La2Ir5Ni5 in Pmmm, No. 47, Co substitutional on Ir (next to 4 Ir and 4 Ni), 1 in every 10 substituted | r2SCAN-L | density of states within about 0.4 eV of the Fermi level: 1.017 states/eV per atom
CaPtCuGa2 in I-4m2, (100) surface, 4.1 Å film | DFT (PBEsol) (remark: doubtful) | density of states within about 0.2 eV of the Fermi level: 0.503 states/eV per atom
Cu4Si2SeS5 in Cm, No. 8 | N12 | calculated band gap: 1.5 eV
gamma-manganese tetraphosphide, Sn substitutional on P (site 8 of 8), 1 in every 32 substituted | DFT (r2SCAN) (remark: doubtful) | substitution energy: 2.5 eV
Sc3Te4 in C2/m | DFT (r2SCAN) | volume: 29 Å³ per atom
Sr2AuAl7 in P4mm, No. 99, Ga substitutional on Al (site 1 of 5), 1 in every 28 substituted | hybrid DFT (HSE06) (remark: doubtful: it includes the strain energy of another functional's geometry) | substitution energy: -0.3 eV
Sr5Au2Ga in Fmmm, Cd substituting for Ga, 1 in 4 | DFT (r2SCAN) | lattice constant a: 11.90 Å | lattice constant b: 11.90 Å | lattice constant c: 15.51 Å | mean distance from the doped site to its 10 nearest neighbours: 3.654 Å | change in volume per atom: 0.871 %
Pb5STe4(11-20) surface in R-3m, No. 166, film thickness 4.5 Å | DFT (r2SCAN) | ionization potential: 4.9 eV